DFT results

The reaction Si-C + H2S → Si-SH + H-C of one molecule with one Si-C bond in organosilicate glass (SiCOH) with 25% of its bridges as Si-CH2-Si (Si32C16O48H32 model) (at one 1.85 Å bond picked for a low transition state, with the attacked Si bonded to 2 O and 2 C, and the leaving C to 2 H and 2 Si at angles of 106°, 111° and 114° to the bond, at the transition state) was studied in r2SCAN+rVV10 (remark: the glass is a bond-switching model), where its Bader charge on Si at the site of attack equals 2.97 e, its partial charge (Bader) on the leaving C equals -1.16 e, its QTAIM charge of the molecule's S atom equals -0.52 e and its net atomic charge of the transferred H from Bader analysis equals 0.13 e.
Within r2SCAN+rVV10, the reaction Si-CH3 + H2S → Si-SH + CH4 of one molecule with one Si-CH3 bond in a-SiC:H (42 at.% H, Si40C44H60) (at one 1.89 Å bond picked for a low product, with the attacked Si bonded to 4 C, and the leaving C to 3 H and 1 Si at angles of 104°, 109° and 122° to the bond, before the molecule comes) (remark: the glass is a bond-switching model) is found to have a Bader charge on Si at the site of attack of 2.79 e and a partial charge (Bader) on the leaving C of -0.72 e.
Within r2SCAN+rVV10, the reaction Si-H + HCl → Si-Cl + H2 of one molecule with one Si-H bond in amorphous silicon nitride with excess silicon and 13 at.% incorporated H (SiN:H, simulated as Si52N56H16) (at one 1.48 Å bond picked as typical, with the attacked Si bonded to 1 H, 2 N and 1 Si, and the leaving H to 1 Si, in the product) (remark: the glass is a bond-switching model) is found to have a Bader charge on Si at the site of attack of 2.05 e and a QTAIM charge of the molecule's Cl atom of -0.76 e.
Within r2SCAN+rVV10, the reaction Si-O + HF → Si-F + H-O of one molecule with one Si-O bond in Na2Si2O5 in non-crystalline form (at one 1.67 Å bond picked as typical, with the attacked Si bonded to 4 O, and the leaving O to 2 Si at an angle of 128° to the bond, before the molecule comes) (remark: a learned potential made the glass) is found to have a Bader charge on Si at the site of attack of 3.23 e and a partial charge (Bader) on the leaving O of -1.66 e.
The reaction Si-O + HBr → Si-Br + H-O of one molecule with one Si-O bond in amorphous Si-O-C network in which 9% of the atoms are C and none are H (model stoichiometry Si42C10O64) (at one 1.67 Å bond picked as typical, with the attacked Si bonded to 3 O and 1 C, and the leaving O to 2 Si at an angle of 131° to the bond, in the product) was studied in r2SCAN+rVV10 (remark: the glass is a bond-switching model), where its Bader charge on Si at the site of attack equals 3.01 e, its partial charge (Bader) on the leaving O equals -1.50 e, its QTAIM charge of the molecule's Br atom equals -0.67 e and its net atomic charge of the transferred H from Bader analysis equals 0.67 e.
Within r2SCAN+rVV10, the reaction Si-Si + NH3 → Si-NH2 + H-Si of one molecule with one Si-Si bond in a-SiO_x with x = 1.75 (simulation cell: Si40O70) (at one 2.32 Å bond picked as typical, with the attacked Si bonded to 3 O and 1 Si, and the leaving Si to 2 O and 2 Si at angles of 106°, 106° and 117° to the bond, at the transition state) (remark: the glass is a bond-switching model; the search may have missed a lower form) is found to have a Bader charge on Si at the site of attack of 3.23 e, a partial charge (Bader) on the leaving Si of 1.57 e, a QTAIM charge of the molecule's N atom of -1.53 e and a net atomic charge of the transferred H from Bader analysis of 0.35 e.
The reaction Si-N + CH3OH → Si-OCH3 + H-N of one molecule with one Si-N bond in amorphous SiOCN (hydrogen content 11 at.%, cell composition Si40O40N18C10H14) (at one 1.72 Å bond picked for a low transition state, with the attacked Si bonded to 1 O and 3 N, and the leaving N to 1 H and 2 Si at angles of 116° and 116° to the bond, with the molecule beside it, before it reacts) was studied in r2SCAN+rVV10 (remark: the glass is a bond-switching model), where its Bader charge on Si at the site of attack equals 3.14 e, its partial charge (Bader) on the leaving N equals -1.96 e, its QTAIM charge of the molecule's O atom equals -1.22 e and its net atomic charge of the transferred H from Bader analysis equals 0.64 e.
Within r2SCAN+rVV10, the reaction Si-H + HCl → Si-Cl + H2 of one molecule with one Si-H bond in hydrogenated amorphous silicon, with 10% H (modelled as H12Si108) (at one 1.5 Å bond picked as typical, with the attacked Si bonded to H at 1.50, Si at 2.33, Si at 2.35 and Si at 2.48 Å, and the leaving H to 1 Si, in the product) (remark: a learned potential made the glass) is found to have a Bader charge on Si at the site of attack of 0.46 e and a QTAIM charge of the molecule's Cl atom of -0.76 e.